With r2SCAN+rVV10, we obtain for Br3Y2 in C2/m a magnetization M of 0.0 μB per atom. With DFT-r2SCAN, we obtain for SrNbVO6 in P4/mmm a magnetization M of 0.0 μB per atom. With DFT-r2SCAN, we obtain for Mn6NbV2 in Fmmm a magnetization M of 0.0 μB per atom. With DFT-r2SCAN, we obtain for Mg2O5Ta2 in Im-3m (remark: the magnetic order is undecided) a magnetization M of 0.1 μB per atom. With DFT-r2SCAN, we obtain for Al2BaO6Te in P-1 a magnetization M of 0.0 μB per atom. With r2SCAN+rVV10, we obtain for Cl2F6O in P212121 a magnetization M of 0.0 μB per atom. With r2SCAN+U, we obtain for FeKO4Si in P21/c a magnetization M of 0.0 μB per atom. With DFT-r2SCAN, we obtain for CuIr2Ta9 in P-3c1 a magnetization M of 0.0 μB per atom. Calculations on AuGeO5Sc in P-1 with DFT-r2SCAN yield a magnetization M of 0.0 μB per atom. Calculations on O5TiZn3 in P-3c1 with DFT-r2SCAN yield a magnetization M of 0.0 μB per atom. With r2SCAN+U, we obtain for Co2HfO6Zn in P21 a magnetization M of 0.0 μB per atom. With DFT-r2SCAN, we obtain for CuSnV2 in P21/m (remark: the magnetic order is undecided) a magnetization M of 0.0 μB per atom.